At the optB88-vdW level, MoHfP2 in P-3m1 (+2.4% uniaxial strain along [11-20]) shows an average DOS within approximately ±0.2 eV of the Fermi level of 0.468 states/eV per atom, a strain energy of 5.083 meV/atom and a σ (uniaxial, tension positive) of 3.942 GPa.

According to MEAM (force field), CoFeMn2 in P4mm (+1.5% (110) biaxial strain) has a strain energy of 4.840 meV/atom and a half-trace of the in-plane stress tensor (compression negative) of 4.248 GPa.

At the PBE+U level, VRbI2O8 in P-1 shows a theoretical band gap on the k-point mesh, which may exceed the true gap (0 if below 0.1 eV) of 2.75 eV.

At the PBEsol level, a sheet of CdI2 (+3% biaxial strain in its plane) shows a theoretical band gap of 2.55 eV.

According to r2SCAN, GeSiO4 in P2/c (+2% (001) biaxial strain) (remark: doubtful) has a harmonic average of the effective mass of holes over crystal directions of 1.383 m_e.

At the LDA (VWN) level, WMo in Cmmm (-0.8% uniaxial strain along [001]) shows an average DOS within approximately ±0.2 eV of the Fermi level of 0.560 states/eV per atom and an avg. Fermi velocity vF of 7.605 10⁵ m/s.

According to LDA, GaFeCs2S4 in C2 (-1.5% (001) biaxial strain) (remark: doubtful) has a harmonic average of the effective mass of holes over crystal directions of 2.766 m_e.

At the LAK level, α-Pt2Si shows an average DOS within approximately ±0.2 eV of the Fermi level of 0.238 states/eV per atom and an avg. Fermi velocity vF of 11.20 10⁵ m/s.

According to PBE, HfPbLa2O6 in R-3 (+1.5% (0001) biaxial strain) has a lattice parameter along the a axis of 6.299 Å, a length of lattice vector c of 14.77 Å, a mass per unit volume of 7.454 g cm⁻³, a mean nearest-neighbour (NN) spacing of 2.216 Å, a minimum distance from O to its nearest neighbors of 2.111 Å and a longest O–X distance (X = first-shell neighbor) of 2.111 Å.

According to SevenNet-l3i5 (machine-learned potential), TiZrBa2O6 in P4/mmm has an average volume per atom of 14.3 Å3/atom.

According to PBEsol, Ga4InAuSe8 in F-43m (in the AuInCr4Se8 lattice) has an average DOS within approximately ±0.4 eV of the Fermi level of 0.064 states/eV per atom.

At the PBEsol level, Bi2AlTlHf in P-4m2 (-2.4% (100) biaxial strain) shows a length of lattice vector c of 8.750 Å, a mass per unit volume of 9.164 g cm⁻³, a mean nearest-neighbour (NN) spacing of 2.959 Å, a minimum distance from Bi to its nearest neighbors of 2.922 Å, a longest Bi–X distance (X = first-shell neighbor) of 3.097 Å and a strain along the (100) plane normal of 2.022 %.